DFT results

crystal, symmetry, system, method, "migration barrier for interstitial H along the easiest path, by HSE06 [eV]"
Sr6Mn2TiGe3O18, P-3m1, "ion: H, by: interstitial, directions: 1", "a search for hops corrected in HSE06 (with a learned potential, which alone relaxed some or all structures)", 0.31
tetragonal lutetium arsenate (LuAsO4), I4_1/a, "ion: H, by: interstitial, directions: 1", "a search for hops corrected in HSE06 (with a learned potential, which alone relaxed some or all structures)", 0.34
CrVO4-type indium phosphate, -, "ion: H, by: interstitial, directions: 1", "HSE06 (on a learned potential's structures, which DFT didn't relax again where its forces were small, with any size correction from that potential's own relaxations, and in HSE06's lattice)", 0.25
orthorhombic titanium dioxide (TiO2), Pmmn, "ion: H, by: interstitial, directions: 1", "HSE06 (on a learned potential's structures, which DFT didn't relax again where its forces were small, with any size correction from that potential's own relaxations, and in HSE06's lattice)", 0.73